{"formula": "amorphous InGaZnO4", "case": "O atom (bonded to 2 In, 1 Ga and 1 Zn; 3.01 Å from the defect) at interstitial H (charge -1; as H on metal; nearest metals Zn at 1.6 Å, Ga at 1.7 Å, Zn at 3.0 Å, Zn at 3.2 Å and Ga at 3.3 Å)", "xc": "HSE06 on r2SCAN geometries", "remark": "such values missed their lab check; a learned potential made the glass; usually not the lowest form at this charge", "C_Q(¹⁷O) [MHz]": -3.20}